## RbCa2PuCl8 (P2/m, monoclinic)
r2SCAN+rVV10 shifted to the HSE06 gap results
refractive index (589 nm, 23° from c): 1.61
index of refraction for b-polarized light (589 nm): 1.64
index of refraction at 589 nm along a principal axis tilted 23° from a: 1.64

## Tl2AcSbTe4 (P2/m, monoclinic)
r2SCAN+rVV10 shifted to the HSE06 gap results
index of refraction at 589 nm along a principal axis tilted 50° from a: 5.61
index of refraction for b-polarized light (589 nm): 5.87
refractive index (589 nm, 31° from c): 5.65

## Ba3Sb2O6 (C2/m, monoclinic)
r2SCAN shifted to the HSE06 gap results
refractive index (589 nm, 23° from c): 2.22
index of refraction for b-polarized light (589 nm): 2.31
index of refraction at 589 nm along a principal axis tilted 38° from a: 2.51

## C13H17Cl2NO (P21, monoclinic)
r2SCAN+rVV10 shifted to the HSE06 gap results
index of refraction at 589 nm along a principal axis tilted 23° from a: 1.62
refractive index (589 nm, 10° from c): 1.78
index of refraction for b-polarized light (589 nm): 1.80

## C6H11ClNO2Rh (P-1, triclinic)
r2SCAN+rVV10 shifted to the HSE06 gap results
index of refraction at 589 nm along a principal axis tilted 32° from a: 1.62
refractive index (589 nm, 49° from c): 1.80
refractive index (589 nm, 46° from c): 1.87

## Ba2PoO5 (C2/c)
r2SCAN shifted to the HSE06 gap results
index of refraction for b-polarized light (589 nm): 2.12
refractive index (589 nm, 22° from c): 2.14
index of refraction at 589 nm along a principal axis tilted 56° from a: 2.15

## Sr4BiSbBr2 (P2/m, monoclinic)
r2SCAN shifted to the HSE06 gap + SOC results
refractive index for 589 nm light polarised parallel to the c-axis: 2.76
index of refraction for b-polarized light (589 nm): 2.79
index of refraction for 589 nm light polarized perpendicular to the bc-plane: 2.98

## AgIrF6 (R-3, rhombohedral)
r2SCAN shifted to the HSE06 gap results
refractive index at 589 nm (E ⊥ c): 2.05
refractive index for 589 nm light polarised parallel to the c-axis: 2.70

## Ba2Mg7H18 (P-1, triclinic)
r2SCAN shifted to the HSE06 gap results
refractive index (589 nm, 42° from c): 1.97
index of refraction at 589 nm along a principal axis tilted 48° from a: 1.98
refractive index at 589 nm in a direction 33° from the b axis: 1.98

## LiCo(SeO4)2 (C2/m)
r2SCAN+U shifted to the HSE06 gap results
refractive index (589 nm, 13° from c): 2.02
refractive index at 589 nm in a direction 7° from the b axis: 2.07
index of refraction at 589 nm along a principal axis tilted 13° from a: 2.11

## Cs2U(BO3)2 (R-3m, rhombohedral)
r2SCAN+U shifted to the HSE06 gap results
refractive index at 589 nm (E ⊥ c): 1.80
refractive index for 589 nm light polarised parallel to the c-axis: 1.70

## Pb2UCl8 (C2/m, monoclinic)
r2SCAN+rVV10 shifted to the HSE06 gap results
index of refraction for b-polarized light (589 nm): 1.87
refractive index (589 nm, 35° from c): 1.91
index of refraction at 589 nm along a principal axis tilted 16° from a: 1.96

## ZnSbF5 (Cc, monoclinic)
r2SCAN shifted to the HSE06 gap results
index of refraction at 589 nm along a principal axis tilted 42° from a: 1.61
index of refraction for b-polarized light (589 nm): 1.66
refractive index (589 nm, 18° from c): 1.67

## BaSrAs2 (P-62m, hexagonal)
r2SCAN+rVV10 shifted to the HSE06 gap results
refractive index at 589 nm (E ⊥ c): 2.89
refractive index for 589 nm light polarised parallel to the c-axis: 4.56

## TlHF2 (I4/mcm)
r2SCAN shifted to the HSE06 gap results
refractive index at 589 nm (E ⊥ c): 1.78
refractive index for 589 nm light polarised parallel to the c-axis: 1.82

## RaCe2VO5 (Immm, orthorhombic)
r2SCAN+U shifted to the HSE06 gap results
refractive index at 589 nm for light polarized along a: 2.52
index of refraction for b-polarized light (589 nm): 2.29
refractive index for 589 nm light polarised parallel to the c-axis: 2.78

## La2MnVO6 (P21/c, monoclinic)
r2SCAN+U shifted to the HSE06 gap results
refractive index at 589 nm for light polarized nearly perpendicular to the ab plane: 2.77
index of refraction at 589 nm along a principal axis tilted 5° from a: 3.13
index of refraction for b-polarized light (589 nm): 3.15

## C6H10INO2 (P-1, triclinic)
r2SCAN+rVV10 shifted to the HSE06 gap results
refractive index at 589 nm in a direction 18° from the b axis: 1.61
refractive index (589 nm, 40° from c): 1.73
index of refraction at 589 nm along a principal axis tilted 50° from a: 1.86

## AgCu(SeO4)2 (P-1)
r2SCAN shifted to the HSE06 gap results
index of refraction at 589 nm along a principal axis tilted 16° from a: 2.34
refractive index at 589 nm in a direction 48° from the b axis: 2.96
refractive index (589 nm, 40° from c): 3.79

## Ca3Cu2O4I2 (I4/mmm)
r2SCAN+rVV10 shifted to the HSE06 gap results
refractive index at 589 nm (E ⊥ c): 2.84
refractive index for 589 nm light polarised parallel to the c-axis: 2.11

## Zn3In2O6 (P1)
r2SCAN shifted to the HSE06 gap results
RI (λ = 589 nm, ⊥ ab plane): 2.04
index of refraction at 589 nm along a principal axis tilted 10° from a: 2.08
refractive index at 589 nm in a direction 10° from the b axis: 2.08

## AgZn3(CO3)4 (C2, monoclinic)
r2SCAN shifted to the HSE06 gap results
index of refraction at 589 nm along a principal axis tilted 47° from a: 1.36
refractive index (589 nm, 26° from c): 1.59
index of refraction for b-polarized light (589 nm): 1.59

## Li4SrBi2 (R-3m, rhombohedral)
r2SCAN shifted to the HSE06 gap results
refractive index at 589 nm (E ⊥ c): 4.11
refractive index for 589 nm light polarised parallel to the c-axis: 4.39

## K2MoOS3 (Pnma)
r2SCAN+rVV10 shifted to the HSE06 gap results
refractive index at 589 nm for light polarized along a: 2.56
index of refraction for b-polarized light (589 nm): 2.62
refractive index for 589 nm light polarised parallel to the c-axis: 2.15

## BaSrOSe (Pca21, orthorhombic)
r2SCAN+rVV10 shifted to the HSE06 gap results
refractive index at 589 nm for light polarized along a: 2.08
index of refraction for b-polarized light (589 nm): 2.10
refractive index for 589 nm light polarised parallel to the c-axis: 2.09

## CoRhTiSe4 (Cm, monoclinic)
r2SCAN shifted to the HSE06 gap results
RI (λ = 589 nm, ⊥ ab plane): 3.71
refractive index at 589 nm for light polarized along a: 4.13
index of refraction for b-polarized light (589 nm): 4.31

## Cu2MnSiSe4 (I-42m, tetragonal)
r2SCAN shifted to the HSE06 gap results
refractive index at 589 nm (E ⊥ c): 3.03
refractive index for 589 nm light polarised parallel to the c-axis: 3.17

## Na2Mn3Cl8 (C2/m, monoclinic)
r2SCAN+U shifted to the HSE06 gap results
index of refraction for 589 nm light polarized perpendicular to the bc-plane: 1.72
refractive index for 589 nm light polarised parallel to the c-axis: 1.73
index of refraction for b-polarized light (589 nm): 1.73

## delafossite CuAlO2 (R-3m)
r2SCAN shifted to the HSE06 gap results
refractive index at 589 nm (E ⊥ c): 2.36
refractive index for 589 nm light polarised parallel to the c-axis: 1.99

## Cs2TlSc3F12 (R-3m, rhombohedral)
r2SCAN shifted to the HSE06 gap results
refractive index at 589 nm (E ⊥ c): 1.52
refractive index for 589 nm light polarised parallel to the c-axis: 1.57

## C7H7ClO4 (P-1, triclinic)
r2SCAN+rVV10 shifted to the HSE06 gap results
index of refraction at 589 nm along a principal axis tilted 26° from a: 1.50
refractive index at 589 nm in a direction 14° from the b axis: 1.91
refractive index (589 nm, 18° from c): 2.00

## Zr2Te4O11Cl2 (P-1, triclinic)
r2SCAN+rVV10 shifted to the HSE06 gap results
refractive index at 589 nm in a direction 27° from the b axis: 2.02
index of refraction at 589 nm along a principal axis tilted 41° from a: 2.15
index of refraction at 589 nm along a principal axis tilted 53° from a: 2.23